According to DFT-LDA, RbAg3Te2 (P-3m1, trigonal) (remark: doubtful: it relaxed to a cell whose proportions differ from the given one's by over 8%) has a bulk modulus B0 of 22 GPa.